monoclinic CuCo2Se3 in P21/m, No. 11
functional: r2SCAN+rVV10
average volume per atom: 19.9 A^3/atom

monoclinic BiNbO5 in P21/c, No. 14
functional: r2SCAN+rVV10
ρ_calc: 7.21 g cm⁻³
energy relative to competing phases: 160 meV/atom
cohesive energy (E_coh): 5.23 eV/atom